Relaxed structures from a DFT study of CH3 adsorbed on Ru(0001) precovered with 1.3 hfac per nm²

They can include metastable forms and reference structures, such as a clean host or a free molecule. Learned potentials proposed many of the starting structures, and made any amorphous part.

A slab (C11F12H5O4Ru100), relaxed in rev-vdW-DF2 with the first 50 atoms held:
132
Lattice="13.5531 0 0 -6.7765 11.7373 0 0 0 25" pbc="T T F"
Ru 0 1.565 6
Ru 2.711 1.565 6
Ru 5.421 1.565 6
Ru 8.132 1.565 6
Ru 10.842 1.565 6
Ru -1.355 3.912 6
Ru 1.355 3.912 6
Ru 4.066 3.912 6
Ru 6.777 3.912 6
Ru 9.487 3.912 6
Ru -2.711 6.26 6
Ru 0 6.26 6
Ru 2.711 6.26 6
Ru 5.421 6.26 6
Ru 8.132 6.26 6
Ru -4.066 8.607 6
Ru -1.355 8.607 6
Ru 1.355 8.607 6
Ru 4.066 8.607 6
Ru 6.776 8.607 6
Ru -5.421 10.955 6
Ru -2.711 10.955 6
Ru 0 10.955 6
Ru 2.711 10.955 6
Ru 5.421 10.955 6
Ru 1.355 0.782 8.138
Ru 4.066 0.782 8.138
Ru 6.777 0.782 8.138
Ru 9.487 0.782 8.138
Ru 12.198 0.782 8.138
Ru 0 3.13 8.138
Ru 2.711 3.13 8.138
Ru 5.421 3.13 8.138
Ru 8.132 3.13 8.138
Ru 10.843 3.13 8.138
Ru -1.355 5.477 8.138
Ru 1.355 5.477 8.138
Ru 4.066 5.477 8.138
Ru 6.777 5.477 8.138
Ru 9.487 5.477 8.138
Ru -2.711 7.825 8.138
Ru 0 7.825 8.138
Ru 2.711 7.825 8.138
Ru 5.421 7.825 8.138
Ru 8.132 7.825 8.138
Ru -4.066 10.172 8.138
Ru -1.355 10.172 8.138
Ru 1.355 10.172 8.138
Ru 4.066 10.172 8.138
Ru 6.777 10.172 8.138
Ru -1.352 3.918 10.25
Ru -2.722 6.243 10.241
Ru 2.71 6.256 10.248
Ru -0.009 1.569 10.267
Ru 2.713 1.552 10.281
Ru 5.421 1.558 10.281
Ru 8.128 1.554 10.282
Ru 10.848 1.562 10.271
Ru 1.359 3.914 10.274
Ru 4.073 3.915 10.286
Ru 6.767 3.909 10.281
Ru 9.482 3.893 10.279
Ru 5.422 6.249 10.28
Ru 8.137 6.234 10.253
Ru 0.001 6.261 10.27
Ru -4.067 8.616 10.255
Ru -1.36 8.605 10.276
Ru 1.359 8.607 10.282
Ru 4.063 8.601 10.283
Ru 6.786 8.588 10.278
Ru -0.002 10.95 10.281
Ru -5.42 10.961 10.279
Ru -2.703 10.953 10.276
Ru 2.704 10.953 10.286
Ru 5.419 10.952 10.295
Ru 1.31 0.812 12.345
Ru 4.064 0.827 12.332
Ru 6.78 0.777 12.333
Ru 2.738 3.112 12.326
Ru 5.424 3.122 12.34
Ru 8.095 3.133 12.333
Ru 9.49 5.441 12.316
Ru -1.348 5.501 12.311
Ru 6.777 5.45 12.331
Ru -0.003 7.829 12.324
Ru 5.433 7.815 12.33
Ru 4.056 10.118 12.322
Ru 6.829 10.119 12.337
Ru 1.348 10.167 12.331
Ru 9.506 0.753 12.368
Ru 0.015 3.196 12.389
Ru 10.83 3.176 12.391
Ru 1.353 5.49 12.368
Ru 4.07 5.47 12.377
Ru -2.699 7.792 12.358
Ru 2.714 7.826 12.378
Ru 8.132 7.774 12.368
Ru -1.389 10.172 12.373
Ru 12.202 0.71 12.456
Ru -4.059 10.244 12.452
C 2.72 6.274 14.03
O 0.042 0.976 14.085
O 10.77 0.964 14.086
O -5.501 9.893 14.116
O -2.643 9.884 14.124
C -0.067 2.339 14.346
C 10.865 2.329 14.342
C -1.382 2.963 14.444
C -2.762 8.523 14.36
C 8.171 8.54 14.37
H 1.828 5.773 14.491
H 3.619 5.75 14.465
H 2.739 7.314 14.467
C -4.078 7.906 14.458
H 9.47 6.928 14.945
H -1.386 3.92 14.97
F -0.454 8.306 15.018
F 5.849 8.301 14.973
F 8.577 2.47 15.076
F 2.22 2.559 15.081
C 0.917 2.761 15.436
C 9.862 2.781 15.402
C -1.745 8.022 15.379
C 7.139 8.044 15.377
F 9.91 4.124 15.604
F -1.815 6.677 15.556
F 7.223 6.709 15.586
F 0.795 4.078 15.752
F 0.711 2.055 16.567
F 10.115 2.185 16.589
F -1.934 8.599 16.585
F 7.286 8.657 16.57

A slab (C11F12H5O4Ru100), relaxed in rev-vdW-DF2 with the first 50 atoms held:
132
Lattice="13.5531 0 0 -6.7765 11.7373 0 0 0 25" pbc="T T F"
Ru 0 1.565 6
Ru 2.711 1.565 6
Ru 5.421 1.565 6
Ru 8.132 1.565 6
Ru 10.842 1.565 6
Ru -1.355 3.912 6
Ru 1.355 3.912 6
Ru 4.066 3.912 6
Ru 6.777 3.912 6
Ru 9.487 3.912 6
Ru -2.711 6.26 6
Ru 0 6.26 6
Ru 2.711 6.26 6
Ru 5.421 6.26 6
Ru 8.132 6.26 6
Ru -4.066 8.607 6
Ru -1.355 8.607 6
Ru 1.355 8.607 6
Ru 4.066 8.607 6
Ru 6.776 8.607 6
Ru -5.421 10.955 6
Ru -2.711 10.955 6
Ru 0 10.955 6
Ru 2.711 10.955 6
Ru 5.421 10.955 6
Ru 1.355 0.782 8.138
Ru 4.066 0.782 8.138
Ru 6.777 0.782 8.138
Ru 9.487 0.782 8.138
Ru 12.198 0.782 8.138
Ru 0 3.13 8.138
Ru 2.711 3.13 8.138
Ru 5.421 3.13 8.138
Ru 8.132 3.13 8.138
Ru 10.843 3.13 8.138
Ru -1.355 5.477 8.138
Ru 1.355 5.477 8.138
Ru 4.066 5.477 8.138
Ru 6.777 5.477 8.138
Ru 9.487 5.477 8.138
Ru -2.711 7.825 8.138
Ru 0 7.825 8.138
Ru 2.711 7.825 8.138
Ru 5.421 7.825 8.138
Ru 8.132 7.825 8.138
Ru -4.066 10.172 8.138
Ru -1.355 10.172 8.138
Ru 1.355 10.172 8.138
Ru 4.066 10.172 8.138
Ru 6.777 10.172 8.138
Ru 4.066 3.921 10.244
Ru -4.047 8.602 10.242
Ru 0.003 1.556 10.282
Ru 2.714 1.563 10.271
Ru 5.412 1.561 10.268
Ru 8.14 1.553 10.287
Ru 10.843 1.562 10.287
Ru -1.369 3.904 10.292
Ru 1.348 3.907 10.268
Ru 6.786 3.895 10.279
Ru 9.491 3.923 10.305
Ru 0.006 6.249 10.272
Ru 8.13 6.242 10.254
Ru -2.713 6.255 10.277
Ru 2.7 6.266 10.269
Ru 5.427 6.266 10.262
Ru -1.346 8.598 10.272
Ru 1.362 8.602 10.28
Ru 4.065 8.611 10.281
Ru 6.762 8.619 10.253
Ru -5.429 10.958 10.29
Ru -2.717 10.964 10.28
Ru 0.011 10.969 10.281
Ru 2.723 10.953 10.271
Ru 5.413 10.955 10.28
Ru 9.495 0.765 12.337
Ru 12.201 0.777 12.34
Ru -0.022 3.127 12.329
Ru 8.153 3.112 12.339
Ru 10.84 3.086 12.347
Ru -1.323 5.439 12.333
Ru 1.37 5.479 12.331
Ru 4.018 5.496 12.306
Ru 6.719 5.501 12.335
Ru -2.717 7.801 12.35
Ru 0.038 7.844 12.347
Ru 2.735 7.8 12.334
Ru 8.118 7.854 12.288
Ru -4.081 10.129 12.313
Ru -1.313 10.123 12.322
Ru 4.07 10.166 12.338
Ru 6.765 10.187 12.336
Ru 4.08 0.712 12.45
Ru 1.377 0.751 12.372
Ru 6.739 0.793 12.355
Ru 2.692 3.185 12.385
Ru 5.425 3.166 12.382
Ru 5.452 7.778 12.387
Ru 1.35 10.149 12.368
Ru 9.491 5.475 12.492
O 2.659 0.972 14.084
O 5.488 0.96 14.104
O 6.427 6.722 14.073
C -0.015 9.374 14.053
C 2.76 2.337 14.336
C 5.382 2.326 14.347
C 7.729 7.255 14.281
O -2.783 7.472 14.333
C 4.075 2.96 14.447
C 8.709 6.144 14.491
C -3.423 6.303 14.511
H -0.03 8.347 14.503
H -0.934 9.884 14.454
H 0.856 9.906 14.519
F -1.318 5.26 14.94
F 0.464 2.514 15.042
F 7.691 2.583 15.006
H 4.076 3.92 14.968
H 8.314 5.27 15.021
F 6.686 9.236 15.147
C 1.754 2.793 15.393
C 6.39 2.777 15.402
C -2.615 5.368 15.403
C 7.656 8.303 15.393
F 10.44 4.116 15.489
F 1.825 4.127 15.618
F -4.737 8.971 15.561
F 6.267 4.09 15.702
F 6.238 2.076 16.545
F 1.976 2.166 16.569
F 7.342 7.727 16.583
F -2.524 5.861 16.655

A slab (C11F12H5O4Ru100), relaxed in rev-vdW-DF2 with the first 50 atoms held:
132
Lattice="13.5531 0 0 -6.7765 11.7373 0 0 0 25" pbc="T T F"
Ru 0 1.565 6
Ru 2.711 1.565 6
Ru 5.421 1.565 6
Ru 8.132 1.565 6
Ru 10.842 1.565 6
Ru -1.355 3.912 6
Ru 1.355 3.912 6
Ru 4.066 3.912 6
Ru 6.777 3.912 6
Ru 9.487 3.912 6
Ru -2.711 6.26 6
Ru 0 6.26 6
Ru 2.711 6.26 6
Ru 5.421 6.26 6
Ru 8.132 6.26 6
Ru -4.066 8.607 6
Ru -1.355 8.607 6
Ru 1.355 8.607 6
Ru 4.066 8.607 6
Ru 6.776 8.607 6
Ru -5.421 10.955 6
Ru -2.711 10.955 6
Ru 0 10.955 6
Ru 2.711 10.955 6
Ru 5.421 10.955 6
Ru 1.355 0.782 8.138
Ru 4.066 0.782 8.138
Ru 6.777 0.782 8.138
Ru 9.487 0.782 8.138
Ru 12.198 0.782 8.138
Ru 0 3.13 8.138
Ru 2.711 3.13 8.138
Ru 5.421 3.13 8.138
Ru 8.132 3.13 8.138
Ru 10.843 3.13 8.138
Ru -1.355 5.477 8.138
Ru 1.355 5.477 8.138
Ru 4.066 5.477 8.138
Ru 6.777 5.477 8.138
Ru 9.487 5.477 8.138
Ru -2.711 7.825 8.138
Ru 0 7.825 8.138
Ru 2.711 7.825 8.138
Ru 5.421 7.825 8.138
Ru 8.132 7.825 8.138
Ru -4.066 10.172 8.138
Ru -1.355 10.172 8.138
Ru 1.355 10.172 8.138
Ru 4.066 10.172 8.138
Ru 6.777 10.172 8.138
Ru 5.412 1.561 10.245
Ru 10.84 1.545 10.279
Ru 0.001 1.558 10.276
Ru 2.706 1.567 10.265
Ru 8.133 1.571 10.271
Ru -1.348 3.912 10.277
Ru 1.367 3.917 10.284
Ru 4.066 3.915 10.273
Ru 6.774 3.909 10.268
Ru 9.478 3.915 10.281
Ru -2.698 6.265 10.262
Ru -0.003 6.259 10.275
Ru 2.703 6.261 10.295
Ru 5.426 6.259 10.285
Ru 8.122 6.257 10.274
Ru -4.068 8.605 10.273
Ru -1.343 8.616 10.258
Ru 1.358 8.596 10.288
Ru 4.077 8.611 10.257
Ru 6.775 8.608 10.279
Ru -5.42 10.95 10.272
Ru -2.716 10.951 10.261
Ru 0.011 10.956 10.268
Ru 2.717 10.958 10.288
Ru 5.429 10.951 10.267
Ru 1.354 0.774 12.334
Ru 4.033 0.763 12.313
Ru 12.212 0.771 12.333
Ru 0.015 3.062 12.322
Ru 2.71 3.112 12.337
Ru 10.897 3.082 12.305
Ru 4.028 5.46 12.331
Ru 9.559 5.504 12.326
Ru 8.116 7.838 12.329
Ru -4.065 10.176 12.333
Ru -1.358 10.206 12.322
Ru 1.332 10.155 12.326
Ru 6.821 10.188 12.328
Ru 6.741 0.748 12.383
Ru 9.492 0.807 12.366
Ru 5.363 3.114 12.391
Ru 8.193 3.16 12.441
Ru -1.366 5.392 12.437
Ru 1.345 5.446 12.374
Ru 6.821 5.457 12.351
Ru 5.432 7.821 12.367
Ru -2.721 7.887 12.382
Ru 0.032 7.88 12.438
Ru 2.758 7.853 12.356
Ru 4.08 10.175 12.369
C 4.143 8.654 14.041
O 8.671 1.846 14.079
O 7.269 4.279 14.082
O -0.006 5.583 14.051
O -2.797 5.654 14.081
C 7.438 1.251 14.335
C 6.132 3.52 14.335
C -2.686 7.021 14.325
C 6.233 2.07 14.434
C -0.071 6.938 14.366
C -1.361 7.625 14.428
H 5.061 8.149 14.459
H 3.277 8.155 14.529
H 4.169 9.701 14.461
H 5.408 1.591 14.966
F 4.812 5.422 15.008
F 8.571 7.225 15.015
H -1.332 8.567 14.982
F 1.78 11.04 15.154
C 7.562 0.19 15.423
C 5.237 4.173 15.386
C -3.687 7.484 15.381
F 2.024 6.596 15.478
F 4.129 3.441 15.639
C 0.819 7.21 15.577
F -3.599 8.814 15.617
F -0.364 11.223 15.585
F 1.039 8.531 15.77
F 7.859 0.755 16.617
F 5.899 4.337 16.551
F -3.487 6.844 16.552
F 0.231 6.731 16.703

A slab (C11F12H5O4Ru100), relaxed in rev-vdW-DF2 with the first 50 atoms held:
132
Lattice="13.5531 0 0 -6.7765 11.7373 0 0 0 25" pbc="T T F"
Ru 0 1.565 6
Ru 2.711 1.565 6
Ru 5.421 1.565 6
Ru 8.132 1.565 6
Ru 10.842 1.565 6
Ru -1.355 3.912 6
Ru 1.355 3.912 6
Ru 4.066 3.912 6
Ru 6.777 3.912 6
Ru 9.487 3.912 6
Ru -2.711 6.26 6
Ru 0 6.26 6
Ru 2.711 6.26 6
Ru 5.421 6.26 6
Ru 8.132 6.26 6
Ru -4.066 8.607 6
Ru -1.355 8.607 6
Ru 1.355 8.607 6
Ru 4.066 8.607 6
Ru 6.776 8.607 6
Ru -5.421 10.955 6
Ru -2.711 10.955 6
Ru 0 10.955 6
Ru 2.711 10.955 6
Ru 5.421 10.955 6
Ru 1.355 0.782 8.138
Ru 4.066 0.782 8.138
Ru 6.777 0.782 8.138
Ru 9.487 0.782 8.138
Ru 12.198 0.782 8.138
Ru 0 3.13 8.138
Ru 2.711 3.13 8.138
Ru 5.421 3.13 8.138
Ru 8.132 3.13 8.138
Ru 10.843 3.13 8.138
Ru -1.355 5.477 8.138
Ru 1.355 5.477 8.138
Ru 4.066 5.477 8.138
Ru 6.777 5.477 8.138
Ru 9.487 5.477 8.138
Ru -2.711 7.825 8.138
Ru 0 7.825 8.138
Ru 2.711 7.825 8.138
Ru 5.421 7.825 8.138
Ru 8.132 7.825 8.138
Ru -4.066 10.172 8.138
Ru -1.355 10.172 8.138
Ru 1.355 10.172 8.138
Ru 4.066 10.172 8.138
Ru 6.777 10.172 8.138
Ru 5.411 1.564 10.24
Ru -2.712 6.258 10.248
Ru 0.003 1.561 10.283
Ru 2.71 1.571 10.27
Ru 8.133 1.573 10.267
Ru 10.846 1.56 10.278
Ru -1.341 3.914 10.274
Ru 1.366 3.916 10.283
Ru 4.067 3.917 10.271
Ru 6.781 3.908 10.268
Ru 9.487 3.904 10.27
Ru 0.002 6.266 10.265
Ru 2.707 6.259 10.289
Ru 5.431 6.264 10.283
Ru 8.119 6.265 10.269
Ru -4.065 8.613 10.272
Ru -1.35 8.603 10.271
Ru 1.358 8.601 10.296
Ru 4.079 8.613 10.255
Ru 6.784 8.609 10.273
Ru -5.425 10.959 10.279
Ru -2.706 10.955 10.271
Ru -0.005 10.959 10.284
Ru 2.729 10.969 10.29
Ru 5.43 10.959 10.272
Ru 1.361 0.786 12.337
Ru 4.044 0.761 12.315
Ru 12.216 0.787 12.335
Ru 0.017 3.097 12.332
Ru 2.71 3.131 12.334
Ru 10.895 3.148 12.321
Ru 4.054 5.465 12.325
Ru 9.503 5.492 12.3
Ru 8.136 7.823 12.33
Ru 2.784 7.855 12.349
Ru -4.091 10.188 12.328
Ru 1.384 10.2 12.315
Ru 6.82 10.193 12.332
Ru 6.741 0.763 12.378
Ru 9.504 0.83 12.36
Ru 5.365 3.111 12.383
Ru -1.386 5.442 12.394
Ru 1.374 5.512 12.364
Ru 6.81 5.467 12.363
Ru -2.767 7.812 12.386
Ru 5.44 7.832 12.367
Ru -1.335 10.148 12.359
Ru 4.097 10.178 12.37
Ru 8.211 3.161 12.461
Ru 0.076 7.862 12.452
O 8.678 1.813 14.091
O 7.254 4.257 14.087
O 0.56 6.51 14.088
C 4.085 8.612 14.059
O -0.853 8.944 14.08
C 7.444 1.215 14.337
C 6.124 3.483 14.336
C -0.67 5.911 14.342
C -1.987 8.176 14.335
C 6.242 2.033 14.442
C -1.874 6.725 14.437
H 3.205 8.11 14.537
H 4.995 8.104 14.482
H 4.103 9.657 14.477
F 1.539 10.771 14.919
H 5.413 1.552 14.964
F 4.809 5.382 15.03
H -2.701 6.247 14.967
F 0.355 3.862 15.078
F -3.225 10.09 15.104
C 7.563 0.101 15.375
C 5.221 4.123 15.387
C -0.559 4.82 15.405
C -2.863 8.813 15.413
F 4.105 3.393 15.614
F -1.741 4.193 15.614
F -4.003 8.11 15.617
F -0.411 11.344 15.737
F 8.19 0.539 16.487
F 5.87 4.26 16.566
F -0.159 5.344 16.588
F -2.204 8.873 16.593
